Within TASK, an O vacancy with added H near the interface of orthorhombic Hf0.5Zr0.5O2(100) on amorphous SiO2 (0.3 Å into the orthorhombic Hf0.5Zr0.5O2 from interface 1) (remark: one site in one model; includes a wider rearrangement of the stack; the same calculation in HSE06 missed its lab check) is found to have an ε(+1/-1) − E_VBM (orthorhombic Hf0.5Zr0.5O2) of 3.86 eV.